Computed values

We ran transition-state theory with Eckart tunneling on ωB97M-V//ωB97X-D3(BJ) on the formation of WHCl(CO)5 from W(CO)5 and HCl by gas-phase oxidative addition (remark: this method missed its lab check on rates; overstated, as the saddle lies below the reactants; may be far slower at low pressure) and found that its log₁₀ of the rate coefficient in cm³ molecule⁻¹ s⁻¹ at 100 °C in the high-pressure limit is -9.6, its log₁₀ of the rate coefficient in cm³ molecule⁻¹ s⁻¹ at 200 °C in the high-pressure limit is -10.0, its log₁₀ of the rate coefficient in cm³ molecule⁻¹ s⁻¹ at 300 °C in the high-pressure limit is -10.4 and its log₁₀ of the rate coefficient in cm³ molecule⁻¹ s⁻¹ at 400 °C in the high-pressure limit is -10.6.

When the gas-phase addition RuOF4 + H2O → Ru(OH)2F4 is calculated with transition-state theory with Eckart tunneling on PW6B95-D3(BJ)//ωB97X-D3(BJ) (remark: not checked against measurements; spin-contaminated; needs a change of spin, so may be far slower; may be far slower at low pressure), the log10 of the triplet-channel high-pressure limiting rate coefficient in cm³ molecule⁻¹ s⁻¹ at 100 °C is -28.1, the log10 of the triplet-channel high-pressure limiting rate coefficient in cm³ molecule⁻¹ s⁻¹ at 200 °C is -24.8, the log10 of the triplet-channel high-pressure limiting rate coefficient in cm³ molecule⁻¹ s⁻¹ at 300 °C is -22.5 and the log10 of the triplet-channel high-pressure limiting rate coefficient in cm³ molecule⁻¹ s⁻¹ at 400 °C is -20.9.

When the gas-phase reaction HfCpCl3 + SiCl(OSiH3)3 → HfCl4 + Si(OSiH3)3(cyclo[CHCHCHCHCH]) (second reactant: a molecular model of a chloride; surface modeled: silica) is calculated with transition-state theory with Eckart tunneling on r²SCAN-D4//ωB97X-D3(BJ) (remark: not checked against measurements), the log₁₀ of the rate coefficient in cm³ molecule⁻¹ s⁻¹ at 100 °C in the high-pressure limit is -47.3, the log₁₀ of the rate coefficient in cm³ molecule⁻¹ s⁻¹ at 200 °C in the high-pressure limit is -41.2, the log₁₀ of the rate coefficient in cm³ molecule⁻¹ s⁻¹ at 300 °C in the high-pressure limit is -37.1 and the log₁₀ of the rate coefficient in cm³ molecule⁻¹ s⁻¹ at 400 °C in the high-pressure limit is -34.2.

We ran transition-state theory with Eckart tunneling on PBE0-D3(BJ)//ωB97X-D3(BJ) on the gas-phase reaction C6H5NH2 + Si(O)(OSiH3)2 → Si(OH)(OSiH3)2(NHC6H5) (second reactant: a molecular model of a silanone, which is an Si=O; surface modeled: silica) (remark: not checked against measurements; in ωB97M-V at 300 °C it's limited by collisions, so only an upper bound; overstated, as the saddle lies below the reactants) and found that its log₁₀ of the rate coefficient in cm³ molecule⁻¹ s⁻¹ at 100 °C in the high-pressure limit is -9.5, its log₁₀ of the rate coefficient in cm³ molecule⁻¹ s⁻¹ at 200 °C in the high-pressure limit is -9.5, its log₁₀ of the rate coefficient in cm³ molecule⁻¹ s⁻¹ at 300 °C in the high-pressure limit is -9.4 and its log₁₀ of the rate coefficient in cm³ molecule⁻¹ s⁻¹ at 400 °C in the high-pressure limit is -9.5.